DFT results

| Crystal | Space group | Method | Result |
|---|---|---|---|
| MgCoSnO4 | Imma | r2SCAN+U | electron density of states mass 0.33 m_e; effective density of conduction states at 300 K 4.9e+18 per cm³; distance to the next conduction band of its spin 1.42 eV; hole mass 2.4 m_e; hole density of states mass 4.4 m_e; effective density of valence states at 300 K 2.3e+20 per cm³ |
| TlCaSeBr | R3m | r2SCAN+rVV10 | electron density of states mass 2.6 m_e; effective density of conduction states at 300 K 1.1e+20 per cm³; distance to the next conduction band 0.86 eV; hole mass 0.63 m_e; hole density of states mass 0.72 m_e; effective density of valence states at 300 K 1.5e+19 per cm³ |